Simulation summary

the gas-phase reaction Zr(NHMe)(NMe2)3 → Zr(NMe2)3 + NHMe was studied in ωB97M-V//PBE0-D3(BJ) (remark: not checked against measurements), where its BDE_298 equals 388.2 kJ/mol, its Gibbs free energy change of the reaction at 298 K and 1 bar equals 340 kJ/mol, its Gibbs free energy change of the reaction at 500 K and 1 bar equals 305 kJ/mol and its Gibbs free energy change of the reaction at 700 K and 1 bar equals 271 kJ/mol. Within DD-PBE0 on HSE06 geometries, the point defect Y_Si in α-quartz SiO₂ (space group P3₂21) (charge +1, spin 1, about C1 symmetry) (remark: a lower, rearranged state exists) is found to have a combined contribution of all oxygen atoms to the net spin magnetisation of 2.01 electrons, a combined contribution of all silicon atoms to the net spin magnetisation of 0.00 electrons and a combined contribution of all yttrium atoms to the net spin magnetisation of -0.01 electrons. a rutile TiO₂ supercell (8 formula units) containing 1 oxygen vacancy and 2 Al substituting for Ti (lowest arrangement found, (001) film at -2% biaxial strain, space group Cm, the ideal rutile cell's axes a ≤ b, single domain at 0 K and fixed strain) was studied in DFT (PBEsol) (remark: the same calculation in r2SCAN+rVV10 missed its lab check; undoped rutile TiO2 comes out much too soft), where its static relative permittivity ε_r (lowest principal value) equals 28.9, its middle eigenvalue of the static dielectric tensor equals 33.7 and its largest principal static dielectric constant equals 72.4. A Cl atom (bonded to Mo) of intact adsorbed MoO2Cl2 on bare Co(0001) (coverage 1.19 per nm²) was studied in RPBE ΔSCF on r2SCAN+rVV10 geometries (remark: its lab check passed, but had no case like this; partly dissociated, with a bond stretched by over 18%; at best metastable, as a reacted form is lower), where its BE(Cl 2p3/2) relative to the Fermi edge with single-line experimental calibration equals 198.11 eV. OH⁻ formation from TeO₂(OH)₂ by gas-phase DEA with loss of neutral TeO₂(OH) was studied in PBE0-D3(BJ)//ωB97X-D3(BJ) (remark: not checked against measurements), where its thermochemical threshold E_th(0 K) equals 1.01 eV. Within scalar-relativistic Hartree-Fock, the copper–strontium neutral-atom pair in isolation (lowest electronic state found, relative to the separate atoms) (remark: not checked against measurements) is found to have an energy relative to the separated atoms at R = 0.25 Å of 11162.8 eV, an energy relative to the separated atoms at R = 0.3 Å of 7254.4 eV, an energy relative to the separated atoms at R = 0.35 Å of 4825.9 eV, an energy relative to the separated atoms at R = 0.4 Å of 3370.1 eV, an energy relative to the separated atoms at R = 0.45 Å of 2415.1 eV and an energy relative to the separated atoms at R = 0.5 Å of 1758.2 eV. Within ωB97M-V//ωB97X-D3(BJ), gaseous W(CO)3(PH3) (name: tricarbonyl(phosphine)tungsten) is found to have a H 1s contribution to the orbital occupied by the extra electron at the optimized anion geometry of 6 %, a contribution from outside the free atoms' occupied shells to the extra electron's orbital in the optimised anion of 18 % and an rms radius of the anion orbital holding the extra electron after geometry relaxation of 2.2 Å. an interstitial O₂ molecule in amorphous In-Ga-Zn oxide (In:Ga:Zn = 2:1:2) (at a site beside a void where it rests at charge 0 as a triplet O2 molecule, with O bonded to no metal, and O bonded to no metal) was studied in hybrid DFT (HSE06) (remark: a learned potential made the glass; not checked against measurements, and a related check on crystals missed; one site in one model), where its effective correlation energy U equals 0.44 eV. B trapped at a vacancy of Si in TiSi (space group Pnma) (B next to 2 Si and 7 Ti, including the vacancy's formation, B taken from B2H6 with release of H2, removed Si referred to the pure element) was studied in r2SCAN+rVV10 on rescaled r2SCAN geometries (remark: not checked against measurements), where its solution energy without ZPE correction equals 0.58 eV and its solution energy E_sol with r²SCAN ZPE equals 0.21 eV. Within r2SCAN on r2SCAN+rVV10 geometries, an unsupported 8-cation-layer HfO₂ (112) slab cleaved from the tetragonal P42/nmc phase (indexed on a 3.6 × 3.6 × 5.2 Å cell, with 5 H2O taken up on each face per 36 Å² cell) (remark: not checked against measurements) is found to have an energy of the uncleaved crystal above the bulk monoclinic phase (space group P21/c) of 147.5 meV per cation. Within PBE0-D3(BJ)//ωB97X-D3(BJ), the gas-phase dissociative ionization e⁻ + 2-C5F8 → C2F5⁺ + CF3CC + 2 e⁻ (parent molecule: octafluoro-2-pentyne) is found to have a thermochemical threshold E_th(0 K) of 14.45 eV. Cu(P(CH3)3)(acac) adsorbed on Al-terminated θ-CuAl2(001) (acac: acetylacetonate) was studied in detailed balance with unit sticking on rev-vdW-DF2 (remark: this method missed its lab check on binding energies; a bond is so stretched that an adsorbate may be little more than its pieces), where its log10(k_d/s⁻¹) for desorption at 200 °C equals -18.8, its log10(k_d/s⁻¹) for desorption at 300 °C equals -12.0 and its log10(k_d/s⁻¹) for desorption at 400 °C equals -7.2. Within r2SCAN+rVV10, the reaction Mo(NtBu)2(NMe2)2 → Mo(NtBu)2(NMe2)* + NMe2* (Mo(NtBu)2(NMe2)2 = bis(tert-butylimido)bis(dimethylamido)molybdenum) on amorphous WO₃ surface bearing 4.1 OH groups per square nanometer, a model of the native oxide on W metal (1.46 nm² cell) (remark: not checked against measurements; one patch of a glass that a learned potential made) is found to have a reaction energy with the products still adsorbed, referenced to the separated reactants of -1.42 eV. the technetium–barium neutral-atom pair in isolation (lowest electronic state found, relative to the separate atoms) was studied in scalar-relativistic PBE0 (remark: not checked against measurements), where its energy relative to the separated atoms at R = 1.4 Å equals 43.45 eV, its energy relative to the separated atoms at R = 1.5 Å equals 26.52 eV, its energy relative to the separated atoms at R = 1.6 Å equals 15.59 eV, its energy relative to the separated atoms at R = 1.8 Å equals 4.207 eV, its energy relative to the separated atoms at R = 2 Å equals 0.144 eV and its energy relative to the separated atoms at R = 2.2 Å equals -1.312 eV. Within hybrid DFT (HSE06), vacancy-assisted diffusion of substitutional B on Y sites in cubic Y₂O₃ (path: the lowest for long-range travel, charge -3) (remark: a rival form or path lies close; not checked against measurements) is found to have a pressure derivative of the migration barrier, dE_m/dP of 4.5 Å^3, a strain derivative of the migration barrier for biaxial strain in the (001) plane (tensile positive), minimum over orientations of -319 meV/%, a dE_m/dε for in-plane biaxial strain, (001) plane (ε > 0 in tension, max. over orientations) of 106 meV/%, a (∂E_m/∂ε)_min over orientations, uniaxial stress along [110], tension positive of -242 meV/% and a maximum strain derivative of the migration barrier over orientations, uniaxial stress along [110] (tensile strain positive) of 89 meV/%. Within DFT (r2SCAN), H_O (one H on an O site) in amorphous In-Ga-Zn oxide with In:Ga:Zn = 5:1:3 (remark: a learned potential made the glass; not checked against measurements; leaves out levels buried in the valence band; some of its traps are shallow in r2SCAN, and may ionise in a larger cell) is found to have a standard deviation among sites of the filled Kohn-Sham defect level, charge state -1 of 0.22 eV.